Computed values

Crystal & Functional & Remark & ΔEv (film relative to the substrate) [eV] & ΔEc (film relative to the substrate) [eV] & experimental value \\
\hline
tetragonal PbTiO3(210) on an orthorhombic PtGeSe(010) substrate & r²SCAN+rVV10 with HSE06 band edges & - & -0.61 & 1.35 & - \\
F-43m CuBr(110) on I-42d CdSiAs2(110) & r²SCAN+rVV10 with dielectric-dependent hybrid r²SCAN band edges & this method missed its lab check & -0.62 & 0.52 & - \\
cubic Li2O(111) on an orthorhombic NdBO3(011) substrate & r²SCAN+rVV10 with HSE06 band edges & 4f levels left out & 0.15 & 0.39 & - \\
C2/m SrBi2O4(100) on Fd-3m La2Hf2O7(110) & r²SCAN+rVV10 with HSE06 band edges & - & 0.64 & -1.73 & - \\
orthorhombic LaLuO3(100) on a tetragonal BaTiO3(110) substrate & r²SCAN+rVV10 with HSE06 band edges & - & -0.28 & 2.99 & - \\
F-43m GaP(110) on Fd-3m Si(110), fit 2 & r²SCAN+rVV10 & this method missed its lab check & -0.43 & 0.60 & the interface of Si with GaP: valence band offset = 0.8 eV (Si's edge is the higher, no intralayer), conduction band offset = 0.33 eV (GaP's edge is the higher, (110) face, amorphous or crystalline Si on GaP(110), photoemission) \\
tetragonal CdSnP2(101) on a tetragonal ZnGeAs2(101) substrate, lattice match 3 & r²SCAN+rVV10 with HSE06 band edges & not checked against measurements & -0.45 & -0.27 & - \\
cubic GaAs(110) on a cubic CuBr(110) substrate & r²SCAN+rVV10 with HSE06 band edges & not checked against measurements & 0.62 & -0.26 & the interface of GaAs with CuBr: valence band offset = 0.85 eV (in size, photoemission), conduction band offset = 0.74 eV (CuBr's edge is the higher, photoemission) \\
monoclinic LuNbO4(010) on a cubic Rb2SnCl6(100) substrate & r²SCAN+rVV10 with HSE06 band edges & - & -0.70 & 0.73 & - \\
cubic AlP(110) on a tetragonal Ga2AsP(112) [zincblende (110)] substrate, lattice match 2 & HSE06 hybrid DFT & not checked against measurements & -0.92 & -0.42 & - \\
Cmcm Ta3N5(110) on Pnma GdScO3(110) & r²SCAN+rVV10 with HSE06 band edges & 4f levels left out & 1.98 & -2.07 & - \\
Fm-3m HgF2(111) on P-6m2 GaSe(0001) & r²SCAN+rVV10 with HSE06 band edges & - & -2.33 & -1.63 & - \\